| compound | symmetry | case | method | remark | result |
|---|---|---|---|---|---|
| Ga2Se2Te | I41md, No. 109 | biaxial ε∥ = -4.5%, (110) plane | LDA | without LO-TO splitting | ω_max(Γ) 296 cm⁻¹ |
| Ti2Mo2S5Te3 | P3m1 | +2.25% uniaxial strain along [1-100] | rVV10 | - | D(E) averaged from about 0.4 eV below to about 0.4 eV above EF 0.505 states/eV per atom; energy relative to the unstrained structure 2.572 meV per atom; uniaxial stress σ (positive in tension) 1.726 GPa |
| AlIr2NbSr | I-4m2, No. 119 | - | PET-MAD-S 1.6 (machine-learned potential) | - | formation enthalpy -0.7 eV per atom |
| Zn2HgTe3 | Imm2, No. 44 | - | HSE06 | - | calculated Eg (direct) 1.331 eV |